formula	space group	system	functional	remark	result
non-crystalline In–Ga–Zn oxide with [In]:[Ga]:[Zn] = 3:1:2	-	O atom (neighbours Ga at 1.85 Å (which has 3 O), Zn at 1.99 Å (4 O), In at 2.22 Å (6 O); 2.9 Å from the defect) at an O vacancy with one H 3.6 Å away (charge 0; as H on metal; the missing O was bonded to 3 In and 1 Ga; the metals nearest to the vacant site are Zn at 1.7 Å, Ga at 1.8 Å, In at 2.5 Å, Zn at 2.9 Å and Zn at 3.5 Å)	LAK on r²SCAN geometries	a learned potential made the glass; this form is never the stable one in HSE06	net s spin on the atom (in its PAW sphere) 0.006 electrons; net p spin on the atom (in its PAW sphere) 0.055 electrons
Ru2Al3	I4/mmm	bromine in an interstitial position, minimum-energy Br site, neighbors: 2 Al and 4 Ru, Al dislodged from host lattice sites, HBr precursor giving off H2	r²SCAN+rVV10 on rescaled r²SCAN geometries	not checked against measurements; the small cell strains the interstitial, raising its energy	solution energy (without zero-point energy) 6.67 eV; solution energy (with zero-point energy from r2SCAN) 6.69 eV
ditantalum nitride	P-31m	zirconium on the tantalum site	r2SCAN meta-GGA	-	Bader charge of Zr 1.46 e; magnetic moment of Zr 0 μB; relaxation volume 3.2 Å³; shortest Zr-N distance 2.20 Å
non-crystalline In–Ga–Zn oxide with [In]:[Ga]:[Zn] = 1:4:1	-	O atom (neighbours Ga at 1.83 Å (which has 5 O), Ga at 1.85 Å (5 O), In at 2.35 Å (7 O)), defect-free, melt-quenched sample 5, broadened by 1 eV, energy scale aligned to the experimental peak of ZnO	LAK with a full core hole on r²SCAN geometries	such values missed their lab check; a learned potential made the glass	onset of the O K-edge absorption (where the cross-section reaches 0.25 Mb) 532.30 eV; centroid of the O K-edge absorption (over 528 to 548 eV) 538.86 eV; peak energy of the O K-edge absorption (1st of 4 peaks) 533.8 eV; peak energy of the O K-edge absorption (2nd of 4 peaks) 536.3 eV; peak energy of the O K-edge absorption (3rd of 4 peaks) 538.2 eV; peak energy of the O K-edge absorption (4th of 4 peaks) 546.7 eV
beta-gallium(III) oxide	C2/m	complex formed by fluorine on the oxygen site and zinc on the gallium site, charge +1, spin 1/2, on the Ga site with 4 O at a mean 1.84 Å and the O site with 3 Ga at a mean 1.91 Å, about C1 symmetry, nucleus: O with 2 Ga at 1.90 to 2.03 Å and 1 Zn at 1.96 Å, with the most spin	HSE06 hybrid DFT	-	isotropic ¹⁷O hyperfine coupling a -70.5 MHz; axial ¹⁷O hyperfine coupling b (A∥ = a + 2b) -107 MHz; quadrupole coupling eQVzz/h of ¹⁷O -8.89 MHz; field-gradient asymmetry η 0.29; net spin on the atom (in its Voronoi cell) 0.679 electrons; net s spin on the atom (in its PAW sphere) 0.013 electrons
gas-phase ligand exchange Ta((CH3)3CN)(N(CH3)2)3 + SiH2Cl2 → Ta((CH3)3CN)(N(CH3)2)2Cl + SiH2ClN(CH3)2	-	-	ωB97M-V//ωB97X-D3(BJ)	not checked against measurements	transition-state enthalpy at 298 K (relative to the separated reactants, singlet path, step 2 of 2) -8.5 kJ/mol
aqueous oxidation of the Si-Si bond of Si(OH)3-SiH2CH3 (a cluster model of carbon-doped silicon) by HO2⁻	-	3 more waters included explicitly, 1 mol dm⁻³ etchant, oxidation proceeds stepwise	PBE0-D3(BJ)/SMD//B3LYP-D4	this method missed its lab check	Gibbs energy of the reactant complex relative to the separated reactants (25 °C) -15.9 kJ/mol; Gibbs energy of the first transition state relative to the separated reactants (Si-O forms, 25 °C) 31.4 kJ/mol; Gibbs energy of the intermediate relative to the separated reactants (adduct, 25 °C) 10.4 kJ/mol; Gibbs energy of the second transition state relative to the separated reactants (Si-O forms, Si-Si breaks, O-O breaks and H transfer, 25 °C) 26.1 kJ/mol; Gibbs energy of the product complex relative to the separated reactants (25 °C) -549.9 kJ/mol
non-crystalline In–Ga–Zn oxide with [In]:[Ga]:[Zn] = 2:1:2	-	O atom (bonded to 1 In, 2 Ga and 1 Zn; 2.92 Å from the defect) at an O vacancy holding one H (charge +1; as H on metal; the missing O was bonded to 1 In, 1 Ga and 1 Zn; nearest metals Ga at 1.7 Å, In at 2.3 Å, Zn at 2.4 Å, In at 3.3 Å and Zn at 3.3 Å)	HSE06 on r²SCAN geometries	such values missed their lab check; a learned potential made the glass	quadrupole coupling C_Q of ¹⁷O 1.41 MHz
ZrO2 in the tetragonal P42/nmc structure with Al replacing 12.5% of the cations, charge-balanced by vacancies on 3.12% of the O sites	-	epitaxially strained to the (111) plane of the polar phase at +2% biaxial strain, in its own lowest-energy orientation, single Zr28Al4O62 SQS	r²SCAN+rVV10	the tetragonal cell is distorted, and is tetragonal only on average	volume per cation site 33.87 Å³; mean in-plane stress (positive if tensile) 5.4 GPa
the reaction Si2H6* + Br* → SiH3SiH2* + HBr* on Si-terminated HfSi(210) (axes b < c < a)	-	-	harmonic transition-state theory on optB88-vdW//rev-vdW-DF2	the same calculation in rev-vdW-DF2 missed its lab check on barriers; an adsorbate has partly split	log10 of the forward rate constant in s⁻¹ (200 °C, per site at unit coverages) -5.1; log10 of the forward rate constant in s⁻¹ (300 °C, per site at unit coverages) -1.9; log10 of the forward rate constant in s⁻¹ (400 °C, per site at unit coverages) 0.4; log10 of the backward rate constant in s⁻¹ (300 °C, per site at unit coverages) 9.4
La2Hf2O7 glass	-	reaction La-O + HF → La-F + H-O of one molecule with one La-O bond, typical site, 2.55 Å La–O bond between the attacked La (bonded to 8 O) and the leaving O (bonded to 1 Hf and 3 La, at 90°, 102° and 103° to the bond), product side	r²SCAN+rVV10	a learned potential made the glass; other bonds change too; the molecule falls apart with no barrier; the attacked bond doesn't fully break	Bader charge of the attacked La 2.15 e; Bader charge of the leaving O -1.38 e; Bader charge of the molecule's F -0.80 e; Bader charge of the transferred H 0.66 e
MgBr2 on GaSe (antiparallel heterobilayer, AbbA BaC stacking)	-	stacking order: bottom → top, anions: uppercase, in-plane lattices: strained to match	DFT-LDA	not checked against measurements	valence band maximum relative to the vacuum above -5.825 eV; conduction band minimum relative to the vacuum above -3.818 eV
alpha-Al2O3	R-3c	Y on Al's site next to Zn on Al's site, charge 0, spin 1/2, about C1 symmetry, nucleus: Al with 6 O at 1.82 to 1.98 Å, 1.98 Å from the atom with the most spin	r²SCAN on HSE06 geometries	the isotropic part lacks core polarization	isotropic ²⁷Al hyperfine coupling a -11.8 MHz; axial ²⁷Al hyperfine coupling b (A∥ = a + 2b) 0.53 MHz
Te on Se's site beside a vacancy of Se across the layer in free-standing monolayer 2H-WSe2	-	-	rev-vdW-DF2	not checked against measurements	binding energy (positive if they attract) (between neutral defects) -0.07 eV
a-Ga-Zn-O (cation ratio Ga:Zn = 2:1)	-	O atom (bonded to 2 Ga and 2 Zn; 3.96 Å from the defect) at interstitial H (charge -1; as a hydroxyl; nearest metals Ga at 2.4 Å, Ga at 2.4 Å, Ga at 2.6 Å, Ga at 2.9 Å and Ga at 3.0 Å)	r2SCAN meta-GGA	such values missed their lab check; a learned potential made the glass; metals trap two of the electrons; includes a lasting rearrangement of the glass; the sign means little, as η is near 1	quadrupole coupling C_Q of ¹⁷O -2.71 MHz; field-gradient asymmetry η 0.96
clean InP(110) slab	-	surface In atom (bonded to 3 P, and to O of the adsorbate; 0.5 Å below the adsorbate-free surface's top heavy atom) beside intact adsorbed iPrOH, 0.68 nm⁻² coverage	PBEsol ΔSCF on r²SCAN+rVV10 geometries	its lab check passed, but had no case like this; its calibration, in a metal, may not carry over	core-level In 3d5/2 binding energy (from the vacuum level of the adsorbate-free surface, calibrated to one measured line) 449.23 eV